PBE+D3(BJ) run on trigonal HfSeTe [P3m1, trigonal], two-dimensional structure, 4-layer (remark: doubtful) finished: work function = 4.75 eV
PBEsol run on (0 1 0)-oriented orthorhombic YVSi2 surface [Pmc21, orthorhombic], slab thickness = 10.8 Å finished: work function = 3.20 eV
LDA run on (11-20)-oriented hexagonal Ge3C surface [P-6m2, hexagonal], slab thickness = 3.6 Å finished: work function = 4.83 eV
r²SCAN run on (10-10)-oriented rhombohedral ordered In0.5Ga0.5N surface [R-3m, rhombohedral], slab thickness = 3.7 Å finished: work function = 5.41 eV
LDA run on (0 1 0)-oriented orthorhombic HfSnO4 surface [Cmmm, orthorhombic], slab thickness = 3.4 Å finished: work function = 6.29 eV
PBEsol run on (11-20)-oriented rhombohedral RhCo surface [R-3m, rhombohedral], slab thickness = 9.1 Å finished: work function = 4.58 eV
PBEsol run on (0001)-oriented rhombohedral LiFe6Ge4 surface [R-3m, rhombohedral], slab thickness = 12.8 Å finished: work function = 4.88 eV
PBEsol run on (10-10)-oriented hexagonal NbReSi surface [P-62m, hexagonal], slab thickness = 17.8 Å finished: work function = 4.51 eV